Computed values

## KNa3In2Al2 (P-4m2)
PBEsol results
a: 5.131 Å
lattice parameter c: 7.306 Å

## AuAlSe2 (Pmn21)
PBE+D3(BJ) results
a: 3.927 Å
lattice constant b: 10.82 Å
lattice parameter c: 4.381 Å
ρ: 6.811 g/cm^3
mean nearest-neighbour distance: 2.451 Å
average interlayer distance d: 5.412 Å

## GeSb2Se4, bismuth dopant on an antimony site (site 2 of 2) in a sheet, 1 in 8
rev-vdW-DF2 results
a: 3.999 Å
distance between the outermost atomic planes: 10.55 Å
doped-site bond distance d_avg, averaged over the 6 nearest neighbours: 2.950 Å
relative variation of the area per atom: 0.547 %

## Bi3SbTe6 (R3m), Sn substituting for Bi (site 3 of 3), 11.1% Sn
r2SCAN+D3(BJ) results
a: 4.348 Å
lattice parameter c: 62.63 Å
doped-site bond distance d_avg, averaged over the 6 nearest neighbours: 3.091 Å
relative change in volume per atom: -0.654 %

## cubic gallium monophosphide, germanium dopant on a gallium site, 1 in 16
PBEsol results
a: 5.442 Å
doped-site bond distance d_avg, averaged over the 4 nearest neighbours: 2.381 Å
relative change in volume per atom: 0.265 %

## HfTiCO (R3m)
r2SCAN results
a: 3.151 Å
lattice parameter c: 15.56 Å

## cubic SrTiO3 (Pm-3m), Ca substituting for Sr, 1 in 8
r2SCAN results
a: 3.907 Å
relative change in volume per atom: -0.519 %

## 4H-stannic sulfide, phosphorus dopant on a sulfur site (site 1 of 2), 1 in 16
PBE+D3(BJ) results
a: 3.688 Å
lattice parameter c: 11.33 Å
doped-site bond distance d_avg, averaged over the 3 nearest neighbours: 2.587 Å
relative change in volume per atom: -1.478 %

## K2SbNbO6 (P4/mmm)
PBEsol results
a: 3.987 Å
lattice parameter c: 7.940 Å

## ordered Ga0.5Al0.5Sb (R3m), tin dopant on an aluminum site, 1 in 7
PBE results
a: 4.428 Å
lattice parameter c: 21.84 Å
doped-site bond distance d_avg, averaged over the 4 nearest neighbours: 2.864 Å
relative change in volume per atom: 2.716 %

## TaMoS4 (P-6m2), antimony dopant on a tantalum site, 25% Sb
PBE+D3(BJ) results
a: 3.270 Å
lattice parameter c: 12.02 Å
doped-site bond distance d_avg, averaged over the 6 nearest neighbours: 2.599 Å
relative change in volume per atom: 2.693 %

## ordered W0.5Mo0.5Se2 (C2/m)
PBE+D3(BJ) results
a: 26.10 Å
lattice constant b: 3.277 Å
lattice parameter c: 5.677 Å
ρ: 8.348 g/cm^3
mean nearest-neighbour distance: 2.529 Å
angle between the a and c axes of the conventional cell: 102.6 degrees

## ordered Sc0.8In0.2N (R-3m)
PBE results
a: 3.226 Å
lattice parameter c: 39.21 Å

## MgZn5O6 (P3m1)
PBE results
a: 3.287 Å
lattice parameter c: 15.80 Å

## layered hexagonal aluminium nitride, germanium dopant on an aluminum site, 1 in 16
PBEsol results
a: 3.318 Å
lattice parameter c: 4.175 Å
doped-site bond distance d_avg, averaged over the 5 nearest neighbours: 2.039 Å
relative change in volume per atom: 1.879 %

## Cs2ClI (P4/mmm)
PBEsol results
a: 5.190 Å
lattice parameter c: 7.345 Å
ρ: 3.594 g/cm^3
mean nearest-neighbour distance: 3.670 Å
average distance from Cs to its 6 nearest neighbors: 3.671 Å